Computed values

r2SCAN+SOC run on GeNb2O6 [Cc], electron carriers finished: maximum S²σ/τ at 300 K = 15 ×10¹⁰ W/(m K² s), maximum S²σ/τ at 600 K = 20 ×10¹⁰ W/(m K² s), maximum S²σ/τ at 900 K = 22 ×10¹⁰ W/(m K² s)
r2SCAN+SOC run on SD-Li2PO2N, electron carriers finished: peak relaxation-time-normalized power factor at 600 K with S at least 100 μV K⁻¹ in absolute value = 8.7 ×10¹⁰ W/(m K² s), peak relaxation-time-normalized power factor at 900 K with S at least 100 μV K⁻¹ in absolute value = 19 ×10¹⁰ W/(m K² s)